DFT results

- hexagonal niobium diboride, (10-10) plane strained biaxially by +1.6%: HSE06 softest optical mode frequency at q = 0 (negative if unstable) 395.8 1/cm
- tantalum disulfide (R-3m), (0001) plane strained biaxially by -1.6%: LDA softest optical mode frequency at q = 0 (negative if unstable) 234.0 1/cm
- V2GaC (P6_3/mmc): SevenNet-0 (machine-learned potential) softest optical mode frequency at q = 0 (negative if unstable) 63.20 1/cm
- PSeCl (P2_1/m): optB88-vdW softest optical mode frequency at q = 0 (negative if unstable) -75.79 1/cm
- Ga3AlSb4 (Amm2), +2.4% uniaxial strain along [001]: PBEsol softest optical mode frequency at q = 0 (negative if unstable) 40.33 1/cm
- NaAgGa2Te4 (I-4), -2.25% (001) biaxial strain, out-of-plane dimension fixed: r2SCAN softest optical mode frequency at q = 0 (negative if unstable) 18.54 1/cm
- NbSnS2Se2 (P-6m2), at p = 2 GPa: HSE06+D3(BJ) softest optical mode frequency at q = 0 (negative if unstable) 31.42 1/cm
- ordered CaZn0.5Cd1.5GaAl (C2), +1.5% shear deformation between [001] and [010]: PBEsol softest optical mode frequency at q = 0 (negative if unstable) 48.54 1/cm
- Tl2In3P3S3 (Pm): HSE06 softest optical mode frequency at q = 0 (negative if unstable) 27.08 1/cm
- InGaPSb (R3m): r2SCAN softest optical mode frequency at q = 0 (negative if unstable) 32.42 1/cm
- BeCd4Se3Te2 (Imm2), at p = 2 GPa: HSE06 softest optical mode frequency at q = 0 (negative if unstable) 26.88 1/cm
- SrMg5Sb4 (P-3m1): PBEsol softest optical mode frequency at q = 0 (negative if unstable) 45.21 1/cm
- SrRhGa (P4/nmm), (001) plane strained biaxially by -0.75%: r2SCAN softest optical mode frequency at q = 0 (negative if unstable) 92.93 1/cm
- Ni2CuGa (P4/mmm): r2SCAN softest optical mode frequency at q = 0 (negative if unstable) 159.1 1/cm
- ordered Sn0.125Ge0.625Si0.25 (Cmm2), (001) plane strained biaxially by +4.5%: LDA softest optical mode frequency at q = 0 (negative if unstable) 74.55 1/cm
- Mg2HgZn2Se5 (I-4m2): r2SCAN softest optical mode frequency at q = 0 (negative if unstable) 25.83 1/cm, mean clamped-ion dielectric constant 6.064, orientationally averaged refractive index in the long-wavelength limit 2.462